At the PW6B95-D3(BJ)//ωB97X-D3(BJ) level, the gas-phase encounter complex of HfI4 and Si(OCH3)(OSiH3)3 leading to Hf(CH3O)I3 and SiI(OSiH3)3 (singlet; second reactant: a molecular model of a methoxy group; surface modeled: silica) (remark: not checked against measurements) shows a 298 K enthalpy referenced to the isolated reactants of -110.5 kJ/mol. According to PW6B95-D3(BJ)//ωB97X-D3(BJ), the reactant complex of the gas-phase oxidative addition Ir(MeCp) + SiH2Cl2 → Ir(SiH2Cl)(MeCp)Cl (triplet) (remark: not checked against measurements; strong spin-orbit coupling is left out) has a 298 K enthalpy referenced to the isolated reactants of -15.8 kJ/mol. According to r2SCAN-D4//ωB97X-D3(BJ), the product complex of the gas-phase ligand exchange MoO2Br2 + SiH(CH3)3 → MoH(O)2Br + SiBr(CH3)3 (singlet) (remark: not checked against measurements) has a 298 K enthalpy referenced to the isolated reactants of 11.8 kJ/mol. At the PW6B95-D3(BJ)//ωB97X-D3(BJ) level, the product complex of the gas-phase reaction MoH2Cp2 + Si(NH2)4 → MoH(NH2)Cp2 + SiH(NH2)3 (singlet; second reactant: a molecular model of an amino group; surface modeled: silicon nitride) (remark: not checked against measurements) shows a 298 K enthalpy referenced to the isolated reactants of 104.9 kJ/mol.